PBEsol gives 4H-NbSe2 (P-6m2) (remark: doubtful) a density of electronic states g(E) within roughly 0.4 eV on either side of the Fermi level of 0.702 states/eV per atom.
PBE+D3(BJ) gives a sheet of SbNbSe4 (P2/m) (2 layers) a WF of 5.23 eV.
r2SCAN gives a C14 ZrOs₂(10-10) slab (4.5 Å film) a theoretical energy band gap of 0.00 eV. As measured, bulk ZrOs2 (C14, P63/mmc) has a band gap of 0 eV (a metal, no gap).
PBEsol gives FeCoB₂ (Pmc2₁, #26) a net magnetic moment μ of 0.28 μ_B/atom.
MACE-MPA-0 (machine-learned potential) gives Sr3Ca5 (I4/mmm) a transverse sound velocity vt of the polycrystalline aggregate of 1.769 km/s and a ΘD (elastic) of 163.6 K.
PBEsol gives the (110) surface of HfZrO4 (I41/a) (3.6 Å film) a mean nearest-neighbour distance of 1.981 Å, a slab thickness between the outermost nuclei of 1.919 Å and a minimum distance between any two atoms of 1.979 Å.
PBEsol predicts that the (100) surface of RuAsN (Pmn21) (5.7 Å film) has an EA of 4.72 eV.
PBEsol gives an AsP(11-20) slab (R3m, #160) (16.3 Å film) a mean nearest-neighbour distance of 2.348 Å, a slab thickness between the outermost nuclei of 14.37 Å and a minimum distance between any two atoms of 2.285 Å.